Simulation summary

formula	symmetry	case	method	true tensile stress at 1% strain [GPa]	true tensile stress at 2.5% strain [GPa]	true tensile stress at 5% strain [GPa]	true tensile stress at 7.5% strain [GPa]	true tensile stress at 10% strain [GPa]	true tensile stress at 12.5% strain [GPa]
SiC	F-43m	under [110] uniaxial tensile stress	PBEsol	4.46	10.7	19.9	27.9	34.5	40.0